Calculated properties

At the r2SCAN+rVV10 level, PbSiC₂ (Pmm2) (at p = 1.5 GPa) shows a longest Pb–neighbour distance in the first coordination sphere of 2.665 Å and a relative volume change of -2.809 %. According to HSE06, Pb₃SnS₂Se₂ (Pmm2) has a longest Pb–neighbour distance in the first coordination sphere of 3.185 Å. According to r2SCAN+rVV10, beta-PbO (Pbcm) (at p = 4 GPa) has a longest Pb–neighbour distance in the first coordination sphere of 2.452 Å and a relative volume change of -9.595 %. At the r²SCAN level, Pb₃SeTe₂ (Cmmm) (at p = 6 GPa) shows a longest Pb–neighbour distance in the first coordination sphere of 3.732 Å and a relative volume change of -10.29 %. According to HSE06, PbZrO₃ (P2₁/m) (uniaxial [010] strain of +1.2%) has a longest Pb–neighbour distance in the first coordination sphere of 2.333 Å and a mean transverse normal strain of -0.276 %. According to r²SCAN, orthorhombic CsPbBr3 (Pnma) (-2% uniaxial strain along [001]) has a longest Pb–neighbour distance in the first coordination sphere of 3.220 Å and a mean transverse normal strain of 0.647 %. At the r²SCAN level, CsNaMgPb (Ama2) (uniaxial [001] strain of -1.5%) shows a longest Pb–neighbour distance in the first coordination sphere of 2.829 Å. At the HSE06 level, Pb2SnZnS4 (Pm) (at 8 GPa) shows a longest Pb–neighbour distance in the first coordination sphere of 3.329 Å and a relative volume change of -20.02 %. At the r2SCAN+rVV10 level, PbS (Cmcm) (at 4 GPa) shows a longest Pb–neighbour distance in the first coordination sphere of 2.921 Å and a relative volume change of -7.603 %. According to r²SCAN, Pb₃Te₂Br₂ (C2/m) ((001) biaxial strain, ε = +0.75%) has a longest Pb–neighbour distance in the first coordination sphere of 3.341 Å and a strain perpendicular to the (001) plane of -0.216 %. According to r²SCAN, SnGePb4 (Cm) (at 2 GPa) has a longest Pb–neighbour distance in the first coordination sphere of 2.961 Å and a relative volume change of -4.982 %. At the r²SCAN level, alpha-PbO2 (Pbcn) (-2.4% uniaxial strain along [100]) shows a longest Pb–neighbour distance in the first coordination sphere of 2.229 Å and a mean transverse normal strain of 1.123 %. According to HSE06, ordered PbZnS₁.₅Te₀.₅ (Amm2) (at p = 2 GPa) has a longest Pb–neighbour distance in the first coordination sphere of 3.239 Å and a relative volume change of -4.271 %. At the HSE06 level, SrCaSnPbTe₄ (P2/m) (uniaxial [010] strain of +1%) shows a longest Pb–neighbour distance in the first coordination sphere of 3.295 Å and a mean transverse normal strain of -0.285 %. According to r²SCAN, ordered Pb₂ZnSe₁.₅Te₁.₅ (C2/m) (at p = 4.5 GPa) has a longest Pb–neighbour distance in the first coordination sphere of 3.186 Å and a relative volume change of -11.77 %. At the r²SCAN level, Pb4Sn3S7 (Imm2) (-1.5% uniaxial strain along [100]) shows a longest Pb–neighbour distance in the first coordination sphere of 3.009 Å and a mean transverse normal strain of 0.458 %. At the r2SCAN+rVV10 level, Pb₅GeO₈ (P1̄) ((001) biaxial strain, ε = +2%) shows a longest Pb–neighbour distance in the first coordination sphere of 2.493 Å and a strain perpendicular to the (001) plane of -2.241 %. At the HSE06 level, Pb₅HgSe₆ (C2/m) ((001) biaxial strain, ε = -1.5%) shows a longest Pb–neighbour distance in the first coordination sphere of 3.194 Å and a strain perpendicular to the (001) plane of 1.613 %. According to r²SCAN, PbSnSeTe (Pmm2) ((001) biaxial strain, ε = -1.2%) has a longest Pb–neighbour distance in the first coordination sphere of 3.282 Å and a strain perpendicular to the (001) plane of 0.933 %. According to HSE06, Pb3O4 (Pbam) (at 9 GPa) has a longest Pb–neighbour distance in the first coordination sphere of 2.717 Å and a relative volume change of -14.28 %. According to PBEsol, PbRuO₃ (Pnma) (at p = 2 GPa) has a longest Pb–neighbour distance in the first coordination sphere of 2.491 Å and a relative volume change of -1.053 %. At the r²SCAN level, PbGe3O8 (C2/m) (-1.6% uniaxial strain along [010]) shows a longest Pb–neighbour distance in the first coordination sphere of 2.151 Å and a mean transverse normal strain of 0.604 %. At the HSE06+D3 level, PbH₄ (C2/c) (at p = 2 GPa) shows a longest Pb–neighbour distance in the first coordination sphere of 1.749 Å and a relative volume change of -23.75 %. According to HSE06, Pb₅HgS₆ (C2/m) ((001) biaxial strain, ε = +1.6%) has a longest Pb–neighbour distance in the first coordination sphere of 3.197 Å and a strain perpendicular to the (001) plane of -1.650 %.